Computed values

r2SCAN+rVV10 gives SCl2 [P212121] a C11 of 15.6 GPa, a C12 of 6.3 GPa, a C13 of 9.0 GPa, a C22 of 23.4 GPa, a C23 of 6.8 GPa and a C33 of 22.2 GPa.

DFT-r2SCAN predicts that TiVSi2As2 [P4mm, #99] has a C11 of 282 GPa, a C12 of 95.0 GPa, a C13 of 63.7 GPa, a C33 of 307 GPa, a C44 of 99.8 GPa and a C66 of 150 GPa.

DFT-r2SCAN predicts that Hf3Ti4Sn2 intermetallic [C2/m, #12] has a C44 of 103 GPa, a C55 of 55.8 GPa, a C66 of 85.2 GPa, a C15 of 0.7 GPa, a C25 of 11.2 GPa and a C35 of -7.2 GPa.

DFT-r2SCAN gives TiAl intermetallic [Pmma, #51] a C44 of 10.3 GPa, a C55 of 71.3 GPa and a C66 of 89.3 GPa.

r2SCAN+rVV10 gives ordered Sr3Sb0.5P1.5 [P2_1/m, #11] a C11 of 62.8 GPa, a C12 of 20.6 GPa, a C13 of 23.2 GPa, a C22 of 68.1 GPa, a C23 of 26.1 GPa and a C33 of 68.8 GPa.

DFT-r2SCAN predicts that Y7Ir2S2 [Imm2] has a C11 of 134 GPa, a C12 of 59.8 GPa, a C13 of 60.1 GPa, a C22 of 130 GPa, a C23 of 42.4 GPa and a C33 of 92.6 GPa.

DFT-r2SCAN predicts that the barium platinum gallium arsenide Ba2Pt6GaAs [R-3m, #166] has a C11 of 174 GPa, a C12 of 91.4 GPa, a C13 of 88.2 GPa, a C33 of 145 GPa, a C44 of 19.4 GPa and a C14 of -10.2 GPa.

r2SCAN+rVV10 predicts that Y6SiP2Te3 [C2/m] has a C11 of 169 GPa, a C12 of 24.5 GPa, a C13 of 32.0 GPa, a C22 of 138 GPa, a C23 of 62.8 GPa and a C33 of 130 GPa.

DFT-r2SCAN predicts that Ta8Fe intermetallic [I4/mmm, #139] has a C11 of 269 GPa, a C12 of 144 GPa, a C13 of 165 GPa, a C33 of 253 GPa, a C44 of 57.0 GPa and a C66 of 41.4 GPa.

r2SCAN+rVV10 gives C4H6CaN6O8P2 [P2_1/c, #14] a C11 of 52.2 GPa, a C12 of 7.9 GPa, a C13 of 8.8 GPa, a C22 of 27.4 GPa, a C23 of 23.8 GPa and a C33 of 50.3 GPa.

r2SCAN+U gives the sodium vanadium fluoride NaVF4 [P2_1/c, #14] a C46 of -2.2 GPa.

DFT-r2SCAN gives Ni3Cu intermetallic [Imm2, #44] a C11 of 333 GPa, a C12 of 114 GPa, a C13 of 166 GPa, a C22 of 354 GPa, a C23 of 128 GPa and a C33 of 327 GPa.

DFT-r2SCAN gives RuAsTe [P21/c] a C46 of -24.9 GPa.

r2SCAN+U gives Sr3LaMn2W2O12 [P1, #1] a C45 of 1.4 GPa, a C46 of -2.3 GPa and a C56 of -1.2 GPa.

DFT-r2SCAN predicts that Pt2GaGe [P21/m] has a C46 of -1.8 GPa.

DFT-r2SCAN predicts that Sr2PdAu intermetallic [P2_1/m, #11] has a C11 of 67.2 GPa, a C12 of 35.1 GPa, a C13 of 26.2 GPa, a C22 of 68.1 GPa, a C23 of 33.8 GPa and a C33 of 62.9 GPa.